At the DFT (r2SCAN) level, LiSrZrNbO6 [F-43m] (remark: doubtful) shows a hole mass (harmonic mean over directions) of 1.485 m_e.

According to r²SCAN+D3(BJ), In3Ga2AlSb6 [C2, no. 5] has a hole mass (harmonic mean over directions) of 0.070 m_e.

According to PBE+D3(BJ), ordered Al0.25Ga0.75BNP [P-6m2, no. 187] (remark: doubtful: the gap is so narrow that the bands may be inverted) has a hole mass (harmonic mean over directions) of 0.228 m_e.

At the RPBE level, cubic perovskite lead metastannate (remark: doubtful) shows a hole mass (harmonic mean over directions) of 1.476 m_e.

According to GFN1-xTB (tight binding), W3MoSSe7 [P3m1] has a hole mass (harmonic mean over directions) of 0.946 m_e.

According to DFT (PBE), ordered SrHf0.5Ti0.5O3 [I4/m, no. 87] (+2.4% (001) biaxial strain) (remark: doubtful) has a hole mass (harmonic mean over directions) of 1.676 m_e.

According to revTPSS, tetragonal perovskite lead titanate (+1.5% (001) biaxial strain) has a hole mass (harmonic mean over directions) of 0.472 m_e.

At the revPBE level, nickel oxide (NiO) [R-3m, no. 166] (uniaxial [0001] strain of +1.2%) (remark: doubtful) shows a hole mass (harmonic mean over directions) of 1.167 m_e. When unstrained NiO (rocksalt, Fm-3m) is measured, the hole mass is 6 m_e.

According to DFT (PBE), MgZn3O4 [P3m1] (-2.25% biaxial strain in the (10-10) plane, other dimensions held) has a hole mass (harmonic mean over directions) of 0.842 m_e, an energy relative to the unstrained cell of 11.81 meV/atom and a mean in-plane stress, positive in tension of -6.796 GPa.

At the WC level, pyrophanite (MnTiO3) [R-3] (on the lattice of ZnTiO3) (remark: doubtful) shows a hole mass (harmonic mean over directions) of 1.712 m_e.

According to rSCAN, hafnium germanate (HfGeO4) [Pmmm, no. 47] has a hole mass (harmonic mean over directions) of 2.046 m_e.

At the PBE+U level, ordered Hf0.25Zr0.5Ti0.25O2 [Pm, no. 6] (+3.6% strain along the [100] axis, no transverse cell relaxation) shows a hole mass (harmonic mean over directions) of 2.946 m_e.

At the DFT (PBEsol) level, In2AlN3 [Imm2] (remark: doubtful) shows a hole mass (harmonic mean over directions) of 0.210 m_e.

At the r²SCAN+D3(BJ) level, Mg3H4O5 [P-3m1, no. 164] (+2% strain along the [1-100] axis, no transverse cell relaxation) shows a hole mass (harmonic mean over directions) of 1.361 m_e, an energy relative to the unstrained cell of 1.707 meV/atom and a uniaxial stress, positive in tension of 4.003 GPa.

According to BLYP, a sheet of BiAs5Se2Te7 has a hole mass (harmonic mean over directions) of 0.378 m_e.

According to GLLB-SC, GaAl2As3 [Imm2, no. 44] (pressurized to 1.5 GPa) has a hole mass (harmonic mean over directions) of 0.237 m_e.